Computed values

formula  method  remark  ΔEel for the reaction [eV]  reaction Gibbs energy at 200 °C with all gaseous species at partial pressures of 1 bar [eV]  reaction Gibbs energy at 300 °C with all gaseous species at partial pressures of 1 bar [eV]  reaction Gibbs energy at 400 °C with all gaseous species at partial pressures of 1 bar [eV]
the reaction TiBr4(g) + 4 SiH3CH3(g) → TiSi2(s) + 2 SiBr2(g) + 4 H2(g) + 4 CH4(g)  optB88-vdW//rev-vdW-DF2  this method missed its lab check, putting depositions too far uphill  1.96  -0.74  -1.29  -1.85